- tetragonal Co6Zn2CN (space group P4/mmm, No. 123): DFT-r2SCAN compression modulus 221 GPa